Relaxed structures from a DFT study of the reaction O-H* + TiCl4 → O-TiCl3* + HCl (first ligand exchange) on amorphous Al2O3 with 7.2 OH per nm²

They can include metastable forms and reference structures, such as a clean host or a free molecule. Learned potentials proposed many of the starting structures, and made any amorphous part.

A slab (Al36Cl3H13O61Ti), relaxed in r2SCAN+rVV10 with the first 52 atoms held:
114
Lattice="10.3634 0 0 -0.0736 10.699 0 0 0 27.5" pbc="T T F"
H 0.559 4.656 6
H 9.607 0.713 6.199
H 5.632 10.403 6.731
O 0.467 5.129 6.829
O 9.748 10.666 6.761
H 9.216 6.821 7.071
O 5.081 10.394 7.52
H 5.85 3.325 7.611
H 1.074 0.032 7.696
O 8.667 6.339 7.703
O 9.895 2.857 7.856
O 7.309 9.059 7.923
O 7.394 1.112 8.008
O 5.21 2.731 8.013
O 2.407 3.369 8.13
Al 9.449 4.684 8.081
Al 1.776 5.05 8.104
O 2.843 6.349 8.106
Al 8.641 10.293 8.097
O 1.708 0.529 8.281
Al 1.059 2.227 8.485
Al 5.694 1.061 8.626
O 7.882 4.029 8.639
O 9.609 8.793 8.656
Al 8.473 2.212 8.85
Al 5.698 9.097 8.78
Al 8.071 7.672 8.858
O 3.776 9.044 9.201
Al 3.864 3.176 9.336
O 0.419 4.942 9.326
O 9.387 0.712 9.424
Al 3.141 7.388 9.432
O 4.031 1.361 9.509
O 6.329 7.542 9.528
Al 2.936 10.63 9.5
O 5.972 10.427 9.972
Al 6.879 4.149 10.114
O 0.801 2.328 10.245
O 5.134 4.168 10.174
Al 10.305 8.272 10.16
O 1.593 7.613 10.329
O 9.011 7.104 10.36
O 7.605 2.534 10.503
O 2.728 4.054 10.619
Al 0.226 0.58 10.739
O 4.096 6.629 10.674
Al 0.954 4.024 10.781
O 1.936 10.629 10.955
O 7.274 5.504 11.122
Al 5.875 6.843 11.183
O 9.971 9.604 11.252
Al 4.009 4.947 11.604
Al 5.882 10.121 11.641
Al 8.893 5.931 11.704
O 10.063 4.551 11.953
Al 8.011 1.81 12.088
Al 1.991 7.278 12.081
O 9.733 1.311 12.206
O 6.367 8.451 12.195
O 4.385 10.548 12.499
O 6.884 0.546 12.58
O 2.478 5.655 12.569
O 5.238 5.968 12.617
O 0.278 7.434 12.671
Al 2.55 10.394 12.69
O 4.498 3.59 12.797
Al 10.097 9.137 12.901
O 2.75 8.532 13.065
O 7.619 3.106 13.188
O 2.297 1.441 13.297
O 8.619 5.929 13.511
O 0.891 10.233 13.526
Al 0.386 1.217 13.715
Al 3.513 2.54 13.797
Al 6.015 3.346 13.794
Al 9.696 4.354 13.82
Al 7.071 8.516 13.873
Al 5.353 0.229 14.045
O 8.819 8.62 13.962
Al 2.254 5.412 14.308
Al 5.142 6.153 14.32
O 0.195 2.881 14.365
O 5.076 1.913 14.492
O 0.549 5.518 14.535
Al 9.957 7.048 14.462
H 1.623 3.346 14.798
O 2.574 3.721 14.758
O 6.497 7.153 14.801
O 6.619 9.994 14.797
O 6.04 4.724 14.923
O 3.505 6.559 14.874
Al 2.858 8.347 14.941
O 3.868 10.011 14.898
O 9.428 0.827 14.954
Al 7.649 5.64 15.102
O 0.998 8.037 15.179
O 8.637 4.157 15.355
Al 9.206 2.509 15.71
Al 8.037 10.637 15.696
O 8.859 6.755 15.94
H 3.841 10.132 15.865
H 0.887 8.269 16.11
O 7.664 1.589 16.349
H 8.571 7.596 16.356
O 3.037 8.594 16.688
O 8.416 9.384 16.831
H 6.972 1.893 16.937
Cl 2.839 1.545 17.242
O 10.204 2.577 17.189
H 3.057 7.851 17.291
H 8.848 9.581 17.663
Cl 1.837 5.028 17.784
Ti 1.264 2.893 18.068
Cl 0.915 2.454 20.197
